Simulation summary

Task: estimate the DFT-PBE result for the point defect Sr<sub>Na</sub> in sulfohalite (Na<sub>6</sub>S<sub>2</sub>O<sub>8</sub>FCl) (1/12 substitution) (remark: doubtful).
Answer: calculated widest gap near the Fermi level 4.473 eV

Task: estimate the DFT-r2SCAN result for FeSe (11-20) (P6<sub>3</sub>/mmc) (7.4-Å-thick slab) (remark: doubtful: it includes the strain energy of another functional's geometry).
Answer: surface energy 0.30 J/m2